initially bare amorphous HfO2, then modified (added HCl: 10.0 per nm²), recoil ejection of HCl from the surface, kick along the outward normal to the group HCl as a whole, which has no covalent bonds to the surface and whose Cl lies 1.31 Å below the highest atom, 1.19 nm² cell at 0 K / r2SCAN+rVV10 on r2SCAN geometries (remark: not checked against measurements; a learned potential made the glass) / unrelaxed removal energy of neutral HCl (all atoms fixed) 0.53 eV
α-cristobalite SiO2(101) with 4.9 single silanols per nm², band of the Hf-O stretch of OH bonded to Hf (mixed with the bend of OH bonded to Hf; 2 modes per cell) at the reacting site after the step Hf-O-H* + Zr(NMe2)4 → Hf-O-Zr(NMe2)3* + HNMe2 (earlier: HfCl4 binds at O-H and loses Cl as HCl, then H2O replaces the grafted group's Cl with OH, releasing HCl (three times)), 1.6 nm² cell / r2SCAN+rVV10 (remark: the product may have lower forms; less sure, as it couples to atoms that were held) / portion of the band attributable to the stated motion 44 %